## hexagonal La$_2$O$_3$, nearest-neighbor H$_\text{i}$–Al$_\text{La}$ pair, charge -1, Cs symmetry
r2SCAN results
mean distance from H to 3 La neighbours (for the defect's H, 70-site cell, one k-point): 2.533 Å
mean distance from Al to 4 O neighbours (for the defect's Al, 70-site cell, one k-point): 1.793 Å
net spin moment: 0 μB